Computed values

MoAlN (space group P4/nmm)
functional: optB86b-vdW
remark: doubtful: it includes the strain energy of another functional's geometry
formation energy per atom: -0.26 eV/atom